Computed values

r2SCAN run on La3Si2O8F in C2/c, #15 finished: volume = 14.2 A^3/atom